Simulation summary

Task: estimate the HSEsol result for MgO in Fm-3m.
Answer: calculated band-gap energy 6.4 eV
As measured, it has a band gap of 7.8 eV (direct).

Task: estimate the HSE06@PBE result for the (0 1 0) facet of Mg$_{2}$Zn$_{4}$S$_{3}$Te$_{3}$ in Cm, no. 8 (18.5 Å thick layer).
Answer: CBM depth below vacuum 3.6 eV

Q: What does HSE06+D3(BJ) give for a sheet of Sn2GeSe6 in C2/m (1 layer)?
A: The calculated direct gap E$_{g}$,dir is 0.998 eV.

Q: What does PBE+D3(BJ) give for the (10-10) facet of WZ aluminium arsenide (6.9 Å thick layer)?
A: The E$_{vac}$ − E$_{VBM}$ is 5.3 eV.
In experiments on AlAs (F-43m), the ionisation energy is 6 eV.